1. bare TiN(100), bis(ethylcyclopentadienyl)ruthenium adsorbed on a full inhibitor layer of aniline (bound by aniline → C6H6N* + ½ H2; 4.5 per nm²), 1.78 nm² cell: transition-state theory on r2SCAN+rVV10 (remark: not checked against measurements; with estimated vibrations) log10 of the rate coefficient for molecular desorption in s⁻¹ at 150 °C 12.5
2. a-Al₂O₃ slab with 7.2 surface OH per nm², WCl5 adsorbed on a full inhibitor layer of aniline (bound by aniline + OH* → C6H6N* + H2O; 4.5 per nm²), 1.11 nm² supercell: transition-state theory on optB88-vdW//r2SCAN+rVV10 (remark: not checked against measurements; one patch of a glass that a learned potential made; the slab has a lower form; with estimated vibrations) log10 of the rate coefficient for molecular desorption in s⁻¹ at 250 °C 12.3
3. non-crystalline Si₃N₄ with 4.3 surface NH₂ and 4.3 surface NH per square nanometer, tetraisopropoxohafnium adsorbed on a full inhibitor layer of acetic acid (bound by AcOH + NH2* → C2H3O2* + NH3; 4.3 per nm²), 1.16 nm² supercell: transition-state theory on HSE06-D3(BJ)//r2SCAN+rVV10 (remark: not checked against measurements; crowded by its periodic images; one patch of a glass that a learned potential made; the slab has a lower form; with estimated vibrations) log10 of the rate coefficient for molecular desorption in s⁻¹ at 150 °C 12.7
4. Si(100)-(2×1):H with one H per dimer atom, tricarbonyl(trimethylenemethane)ruthenium adsorbed, 1.18 nm² supercell: transition-state theory on ωB97M-V//r2SCAN+rVV10 (remark: not checked against measurements) log10 of the rate coefficient for molecular desorption in s⁻¹ at 150 °C 12.4